[DFT (LDA)] 1T-PtSSe, chlorine replacing sulfur (Cl_S), 25% Cl doping: density of states within about 0.4 eV of the Fermi level = 0.329 states/eV per atom
[DFT-PBEsol] FeNiB2 in Amm2, orthorhombic: density of states within about 0.4 eV of the Fermi level = 0.459 states/eV per atom, spin polarisation near the Fermi level = -4.66 %, largest spin moment on one atom = 0.938 μB
[DFT-PBEsol] Ti4Nb3Al9 in P4/mmm, tetragonal, zirconium replacing titanium (Zr_Ti) (site 3 of 3), 1 in every 8 substituted: density of states within about 0.4 eV of the Fermi level = 0.631 states/eV per atom
[DFT-PBE] δ3-MoN: density of states within about 0.4 eV of the Fermi level = 0.387 states/eV per atom